First-principles data

formula	symmetry	theory	result
Cs2RbFeCl6	Fm-3m	r2SCAN+U+rVV10 shifted to the HSE06 gap	refractive index at long wavelengths 1.72; electronic permittivity 2.97; refractive index at 589 nm 1.77; Abbe number 17; onset of direct absorption at 1 per μm 3.57 eV; calculated onset above band gap 0.16 eV
C2H8N2O3	Pna2_1	r2SCAN+rVV10 shifted to the HSE06 gap	refractive index at long wavelengths 1.54; electronic permittivity 2.37; refractive index at 589 nm 1.55; birefringence at long wavelengths 0.085; birefringence at 589 nm 0.091; Abbe number 54
C12H21NO	P21	r2SCAN+rVV10 shifted to the HSE06 gap	refractive index at long wavelengths 1.62; electronic permittivity 2.64; refractive index at 589 nm 1.64; birefringence at long wavelengths 0.056; birefringence at 589 nm 0.063; Abbe number 57
RbSnF3	Pmmn	r2SCAN+rVV10 shifted to the HSE06 gap	refractive index at long wavelengths 1.64; electronic permittivity 2.69; refractive index at 589 nm 1.68; birefringence at long wavelengths 0.088; birefringence at 589 nm 0.117; Abbe number 22